Computed values

We ran rev-vdW-DF2 on AlClI3 on Al-terminated Al3Ta(110) (remark: a bond is so stretched that an adsorbate may be little more than its pieces) and found that its shortest bond from adsorbate Al to surface Ta is 2.72 Å, its shortest bond from adsorbate Al to surface Al is 2.99 Å, its shortest bond from adsorbate I to surface Al is 2.85 Å, its Al-Cl bond length within the adsorbate is 2.18 Å and its Al-I bond length within the adsorbate is 2.63 Å.